Computed values

model Ru native oxide: disordered RuO2 overlayer on Ru(0001), 3.8 OH per nm², MoCl5 adsorbed on a full inhibitor layer of aniline (bound by aniline + OH* → C6H6N* + H2O; 3.8 per nm²), in-plane cell area 1.57 nm², pressure of the gas 10 Pa by transition-state theory on r2SCAN+rVV10 (remark: not checked against measurements; one patch of a glass that a learned potential made; the adsorbed precursor is ionized, so this holds only at about one per cell; with estimated vibrations) => log10 θeq of the intact molecule at 400 °C, neglecting reactions -5.4